DFT results

HfZr2CN2 (P3m1, no. 156) was studied in GGA-PBE, where its D(E) averaged from about 0.4 eV below to about 0.4 eV above EF equals 0.290 states/eV per atom.

Within PW91, B2 MgAg (Pm-3m, no. 221) is found to have a D(E) averaged from about 0.4 eV below to about 0.4 eV above EF of 0.289 states/eV per atom.

δ-MoN (P63mc) was studied in revPBE, where its D(E) averaged from about 0.4 eV below to about 0.4 eV above EF equals 0.401 states/eV per atom.

Hf4AgZnGa6 (C2/m, no. 12) was studied in GGA-PBE, where its D(E) averaged from about 0.4 eV below to about 0.4 eV above EF equals 0.496 states/eV per atom.

Within GGA-PBEsol, C15 TaV2 (Fd-3m) is found to have a D(E) averaged from about 0.4 eV below to about 0.4 eV above EF of 1.320 states/eV per atom.

Within GGA-PBE, tin on the aluminum site (Sn_Al) (site 3 of 3) in zirconium trialuminide (C2/m, no. 12) (substituted fraction x = 1/24) is found to have a D(E) averaged from about 0.4 eV below to about 0.4 eV above EF of 0.281 states/eV per atom.

Li2MgTl (Fm-3m, no. 225) was studied in GGA-PBE (remark: doubtful), where its D(E) averaged from about 0.4 eV below to about 0.4 eV above EF equals 0.295 states/eV per atom.

A neutral tantalum vacancy (V_Ta) (site 1 of 2) in 6R-tantalum disulfide (24-atom supercell) was studied in rVV10, where its D(E) averaged from about 0.4 eV below to about 0.4 eV above EF equals 0.560 states/eV per atom.

Within WC, W2Mo3N5 (P-6m2, no. 187) is found to have a D(E) averaged from about 0.4 eV below to about 0.4 eV above EF of 0.548 states/eV per atom.

Within PBE+D3(BJ), antimony on the selenium site (Sb_Se) (next to 1 Nb and 2 W) in NbWSe4 (Pmma, no. 51) (substituted fraction x = 1/16) is found to have a D(E) averaged from about 0.4 eV below to about 0.4 eV above EF of 0.502 states/eV per atom.

Within r2SCAN+rVV10, a neutral tungsten vacancy (V_W) in NbWSe2Te2 (P3m1, no. 156) (24-atom supercell) is found to have a D(E) averaged from about 0.4 eV below to about 0.4 eV above EF of 0.603 states/eV per atom.

Lead on the platinum site (Pb_Pt) in PtNiSi2 (P4mm, no. 99) (12.5% Pb-doped) was studied in GGA-PBEsol, where its D(E) averaged from about 0.4 eV below to about 0.4 eV above EF equals 0.403 states/eV per atom.

GePb2 (I-4m2) was studied in GGA-PBE, where its D(E) averaged from about 0.4 eV below to about 0.4 eV above EF equals 0.286 states/eV per atom.

Mn4CoNiCu2Sb4 (I-42m, no. 121) was studied in GGA-PBEsol, where its D(E) averaged from about 0.4 eV below to about 0.4 eV above EF equals 0.339 states/eV per atom, its spin polarization near the Fermi level equals 30.22 %, its largest local magnetic moment (spin contribution) equals 3.719 μB and its formation energy referenced to the P-4m2 phases of Mn2CoCuSb2 and Mn2NiCuSb2 equals -3.551 meV/atom.

Ni2Al5 (P6_3/mmc, no. 194) was studied in GGA-PBE, where its D(E) averaged from about 0.4 eV below to about 0.4 eV above EF equals 0.358 states/eV per atom.

Within LDA, Zr substituting for Ti (site 1 of 2) in TiWN (Cm) (16.7% Zr) is found to have a D(E) averaged from about 0.4 eV below to about 0.4 eV above EF of 0.405 states/eV per atom.

Neutral germanium on the tin site (Ge_Sn) (site 1 of 3) in Sn3Ge7 (Cm, no. 8) (30-atom supercell) was studied in GGA-PBEsol, where its D(E) averaged from about 0.4 eV below to about 0.4 eV above EF equals 0.113 states/eV per atom.

Within GGA-PBEsol, Ti4CoIrNi2Si4 (Pm, no. 6) is found to have a D(E) averaged from about 0.4 eV below to about 0.4 eV above EF of 0.709 states/eV per atom.

Arsenic on the selenium site (As_Se) (site 4 of 4) in TaSSe (P3m1, no. 156) (substituted fraction x = 1/12) was studied in PBE+D3(BJ) (remark: doubtful), where its D(E) averaged from about 0.4 eV below to about 0.4 eV above EF equals 0.658 states/eV per atom.

Within RPBE, MoW2Re (Ama2, no. 40) is found to have a D(E) averaged from about 0.4 eV below to about 0.4 eV above EF of 0.750 states/eV per atom and a formation energy referenced to the Pm-3n phases of W3Re and Mo3Re of -6.049 meV/atom.

ScTi2N3 (Immm, no. 71) was studied in BLYP, where its D(E) averaged from about 0.4 eV below to about 0.4 eV above EF equals 0.365 states/eV per atom.

Within vdW-DF-cx, K substituting for Sr in Sr2TiNbO6 (I4/m) (1 in 6) is found to have a D(E) averaged from about 0.4 eV below to about 0.4 eV above EF of 0.183 states/eV per atom.

Within r²SCAN, germanium on the antimony site (Ge_Sb) in Bi2SbSe3 (P-3m1, no. 164) (substituted fraction x = 1/4) is found to have a D(E) averaged from about 0.4 eV below to about 0.4 eV above EF of 0.517 states/eV per atom.

Within LDA, a neutral tellurium vacancy (V_Te) (site 1 of 3) in a sheet of PtSeTe (36-atom supercell) is found to have a D(E) averaged from about 0.4 eV below to about 0.4 eV above EF of 0.306 states/eV per atom.

Within r²SCAN, a neutral tantalum vacancy (V_Ta) in AlTaCSi (R3m, no. 160) (28-atom supercell) is found to have a D(E) averaged from about 0.4 eV below to about 0.4 eV above EF of 0.270 states/eV per atom.

Cu5NiO8 (R-3m) was studied in GGA-PBEsol, where its D(E) averaged from about 0.4 eV below to about 0.4 eV above EF equals 0.899 states/eV per atom and its largest local magnetic moment (spin contribution) equals 0.001 μB.

Within PW91, CoNi3Si8 (Pmmm, no. 47) is found to have a D(E) averaged from about 0.4 eV below to about 0.4 eV above EF of 0.213 states/eV per atom.

Within PBE+D3(BJ), phosphorus on the selenium site (P_Se) (site 2 of 4) in NbW3S4Se4 (P3m1, no. 156) (25% P-doped) (remark: doubtful: the average over energy may be far from the value at the Fermi level itself, and can even change the other way) is found to have a D(E) averaged from about 0.4 eV below to about 0.4 eV above EF of 0.223 states/eV per atom.

Within optB86b-vdW, titanium carbide (R-3m, no. 166) (at a (111) biaxial strain of +3%) is found to have a D(E) averaged from about 0.4 eV below to about 0.4 eV above EF of 0.159 states/eV per atom.

Within r²SCAN, Sr4PtAu3As4 (P63/mmc) is found to have a D(E) averaged from about 0.4 eV below to about 0.4 eV above EF of 0.165 states/eV per atom.

Within vdW-DF-cx, bismuth on the hafnium site (Bi_Hf) (6-fold site) in Hf2Zr2N3 (R3m, no. 160) (substituted fraction x = 1/8) (remark: doubtful: the average over energy may be far from the value at the Fermi level itself, and can even change the other way) is found to have a D(E) averaged from about 0.4 eV below to about 0.4 eV above EF of 0.430 states/eV per atom.

Within r²SCAN, gold on the platinum site (Au_Pt) (site 3 of 3) in Ru5Pt3 (Pmm2, no. 25) (8.33% Au-doped) is found to have a D(E) averaged from about 0.4 eV below to about 0.4 eV above EF of 1.094 states/eV per atom.